DFT results

With DFT-r2SCAN, we obtain for CrRuRh2 (I4/mmm) a C_abs/V of a small sphere in water (400–700 nm) of 7.8 μm²/μm³ and a C_abs/V of a small sphere in water (700–1350 nm) of 1.9 μm²/μm³.